Q: What does HSE06 give for an In_Si-Feᵢ pair in diamond cubic Si in Fd-3m (charge 0, spin 3/2, about C2v symmetry, nucleus: Si with 4 Si at 2.34 to 2.41 Å and 1 Fe at 2.78 Å, 2.78 Å from the atom with the most spin, mean of 4 alike) (remark: the isotropic part lacks core polarization)?
A: The principal ²⁹Si hyperfine value (smallest in size) is -4.29 MHz, the principal ²⁹Si hyperfine value (middle in size) is -5.32 MHz and the principal ²⁹Si hyperfine value (largest in size) is -6.03 MHz.

Q: What does HSE06 give for an O_C-Oᵢ pair in 4H-SiC (4H polytype, charge +1, spin 1/2, on the hexagonal site of C, about Cs symmetry, nucleus: Si with 3 C at 1.87 to 1.89 Å, with the most spin) (remark: this charge is never the stable one; the isotropic part lacks core polarization)?
A: The principal ²⁹Si hyperfine value (smallest in size) is -409 MHz, the principal ²⁹Si hyperfine value (middle in size) is -413 MHz and the principal ²⁹Si hyperfine value (largest in size) is -594 MHz.

Task: estimate the HSE06 result for a vacancy of Si in beta-Si3N4 in P63/m (charge 0, spin 1, about Cs symmetry, nucleus: Si with 4 N at 1.73 to 1.74 Å, 4.38 Å from the atom with the most spin, mean of 2 alike) (remark: the isotropic part lacks core polarization).
Answer: principal ²⁹Si hyperfine value (smallest in size) -1.71 MHz, principal ²⁹Si hyperfine value (middle in size) -1.74 MHz and principal ²⁹Si hyperfine value (largest in size) -2.89 MHz